Computed values

non-crystalline Si3N4 with 4.3 surface NH2 and 4.3 surface NH per square nanometer, tricarbonyl(trimethylenemethane)ruthenium adsorbed on a full inhibitor layer of butyltrihydroxysilane (bound by Si(nBu)(OH)3 + NH2* → SiC4H11O3* + NH3; 3.4 per nm²), less one molecule per cell,, cell footprint 1.16 nm² by rev-vdW-DF2//r2SCAN+rVV10 (remark: not checked against measurements; one patch of a glass that a learned potential made; the reference layer relaxed to a lower form; the slab has a lower form) -> molecular adsorption energy (negative if bound) -0.64 eV
AlN(0001), with NH2 on three in four of the top Al atoms and NH3 on the rest, (1,3-cyclohexadiene)(p-cymene)ruthenium adsorbed, 1.00 nm² cell by optB88-vdW//r2SCAN+rVV10 (remark: not checked against measurements; crowded by its periodic images; the polar slab has an unscreened field) -> molecular adsorption energy (negative if bound) -1.13 eV
clean Ru(0001) surface, tetrakis(dimethylamido)hafnium adsorbed on a full inhibitor layer of butanal (bound by butanal → C4H7O* + ½ H2; 3.8 per nm²), less one molecule per cell,, cell footprint 1.57 nm² by r2SCAN+rVV10 (remark: not checked against measurements) -> molecular adsorption energy (negative if bound) -1.16 eV
Si(100)-(2×1), with one H on each dimer atom, PH3 adsorbed, 1.18 nm² cell by rev-vdW-DF2//r2SCAN+rVV10 (remark: not checked against measurements) -> molecular adsorption energy (negative if bound) -0.21 eV
clean Mo(110) surface, H2 adsorbed on a full inhibitor layer of diethyl sulfide (bound by Et2S → C2H5S* + C2H5*; 2.6 per nm²), cell footprint 1.54 nm² by r2SCAN+rVV10 (remark: this method missed its lab check on layers' densities and losses; the reference surface relaxed to a lower form) -> molecular adsorption energy (negative if bound) -0.04 eV
clean W(110) surface, Mo(CO)6 adsorbed on a full inhibitor layer of octylphosphonic acid (bound by OctPO3H2 → PC8H18O3* + ½ H2; 5.4 per nm²), less one molecule per cell,, cell footprint 1.48 nm² by rev-vdW-DF2//r2SCAN+rVV10 (remark: not checked against measurements; includes a rearrangement of the surface; the reference layer relaxed to a lower form) -> molecular adsorption energy (negative if bound) -0.42 eV
clean Cu(111) surface, dichlorobis(cyclopentadienyl)hafnium adsorbed on a full inhibitor layer of acetic acid (bound by AcOH → C2H3O2* + ½ H2; 6.7 per nm²), less one molecule per cell,, cell footprint 1.48 nm² by optB88-vdW//r2SCAN+rVV10 (remark: not checked against measurements; the inhibitors move aside, over an unknown barrier) -> molecular adsorption energy (negative if bound) -0.78 eV
a-HfO2 (6.7 OH/nm²), thiophene adsorbed, cell footprint 1.19 nm² by rev-vdW-DF2//r2SCAN+rVV10 (remark: not checked against measurements; one patch of a glass that a learned potential made) -> molecular adsorption energy (negative if bound) -0.63 eV
methylated a-SiO2 (SiOCH model) with 2.8 Si-CH3 and 1.4 OH per nm², tricarbonyl(trimethylenemethane)ruthenium adsorbed on a full inhibitor layer of tris(dimethylamino)(methyl)silane (bound by SiMe(NMe2)3 + H* → SiC5H15N2* + C2H7N; 0.7 per nm²), cell footprint 1.45 nm² by r2SCAN+rVV10 (remark: not checked against measurements; one patch of a glass that a learned potential made; the slab may have a lower form) -> molecular adsorption energy (negative if bound) -0.56 eV
a-TiO2 (4.1 OH/nm²), bis(ethylcyclopentadienyl)ruthenium adsorbed on a full inhibitor layer of 3-hexyne (bound by hexyne + H* → C6H11*; 2.7 per nm²), cell footprint 1.46 nm² by r2SCAN+rVV10 (remark: not checked against measurements; one patch of a glass that a learned potential made) -> molecular adsorption energy (negative if bound) -0.68 eV
clean TiN(100), HfCl4 adsorbed on a full inhibitor layer of ethanol (bound by EtOH → C2H5O* + ½ H2; 6.7 per nm²), less one molecule per cell,, cell footprint 1.78 nm² by optB88-vdW//r2SCAN+rVV10 (remark: not checked against measurements; it binds more strongly between the inhibitors) -> molecular adsorption energy (negative if bound) -0.68 eV
OH/4H-SiC(0001) (one OH on every first-layer Si), (dimethylamino)trimethylsilane adsorbed, cell footprint 0.98 nm² by ωB97M-V//r2SCAN+rVV10 (remark: not checked against measurements; on the hexagonally stacked one of this polytype's two terraces) -> molecular adsorption energy (negative if bound) -0.68 eV
hydroxylated monoclinic ZrO2(-111) with 4.5 bridging OH nm⁻², bis(ethylbenzene)molybdenum adsorbed, cell footprint 1.33 nm² by optB88-vdW//r2SCAN+rVV10 (remark: not checked against measurements) -> molecular adsorption energy (negative if bound) -1.26 eV
a-InGaZnO4 (6.9 OH/nm²), tricarbonyl(trimethylenemethane)ruthenium adsorbed on a full inhibitor layer of butanethiol (bound by BuSH + OH* → C4H9S* + H2O; 5.2 per nm²), cell footprint 1.16 nm² by HSE06-D3(BJ)//r2SCAN+rVV10 (remark: not checked against measurements; one patch of a glass that a learned potential made; the slab has a lower form) -> molecular adsorption energy (negative if bound) -0.53 eV
a-Si2N2O with mixed termination (1.7 NH2 + 3.4 OH + 3.4 NH per nm²), BCl3 adsorbed, cell footprint 1.18 nm² by optB88-vdW//r2SCAN+rVV10 (remark: not checked against measurements; includes a surface proton's move; one patch of a glass that a learned potential made; the slab has a lower form) -> molecular adsorption energy (negative if bound) -1.58 eV
a-Al2O3 (7.2 OH/nm²), Mo(C6H6)2 adsorbed on a full inhibitor layer of acetic acid (bound by AcOH + OH* → C2H3O2* + H2O; 5.4 per nm²), less one molecule per cell,, cell footprint 1.11 nm² by r2SCAN+rVV10 (remark: not checked against measurements; a structure isn't fully relaxed; one patch of a glass that a learned potential made; the reference layer relaxed to a lower form; the slab has a lower form) -> molecular adsorption energy (negative if bound) -0.78 eV